Calculated properties

ordered In₀.₅Al₀.₅P (space group No. 115), substitutional lanthanum on the indium site | r2SCAN | Bader charge of the La atom in charge state 0 1.71 e
LaCl₃ surface with (101̄0) orientation, top La atom (originally bonded to 8 Cl) carrying 3 acnac (the surface has 3 Cl fewer; acnac = 4-iminopent-2-en-2-olate), 1.96 nm² cell | r2SCAN+rVV10 (remark: a state may be metastable) | QTAIM charge of the La atom 2.21 e | total ligand charge by Bader partitioning -1.99 e | La atom outward displacement 0.46 Å | minimum bond length of the La atom to the surface 2.99 Å | Nb(La–surface), remaining 5